1. CuGa$_3$ (#123): r2SCAN N_3d(E$_F$) of Cu in states/(eV·Cu atom) 0.082, N_4s(E$_F$) of Ga in states/(eV·Ga atom) 0.098, N_4p(E$_F$) of Ga in states/(eV·Ga atom) 0.24